First-principles data

SrZnBiSb in I4/mmm was studied in r²SCAN, where its elastic constant C44 equals 19.81 GPa, its Poisson's ratio (Hill average) equals 0.266, its longitudinal speed of sound in a polycrystal equals 3.164 km/s, its transverse speed of sound in a polycrystal equals 1.787 km/s and its elastic Debye temperature equals 192.4 K.
GdNiPb2 in P4/nmm (on the lattice of GdNiSb2) was studied in GGA-PBEsol, where its mean distance to the nearest neighbour equals 2.824 Å and its mean distance from the Pb site to its first shell of neighbours equals 3.024 Å.
Within MACE-MPA-0 (machine-learned potential), Mg₃Co₄Ga in P4/mmm (fixed Mg₃Rh₄Ga cell) is found to have a shear modulus (Hill average) of 28.41 GPa, a Young's modulus (Hill average) of 72.44 GPa, an elastic constant C11 of 63.83 GPa, an elastic constant C12 of 42.75 GPa, an elastic constant C13 of 50.38 GPa and an elastic constant C33 of 74.43 GPa.
Within HISS, MnFe in P-6m2 (P-6m2 order with 64% unlike pairs) is found to have a net magnetic moment of 3.4 μB per atom.